Calculated properties

DFT-PBE run on ordered Sn0.25Ge0.25Si0.5O2 (P1) finished: energy of mixing from SnSiO4 and GeSiO4 in the C2 structure = -2.732 meV/atom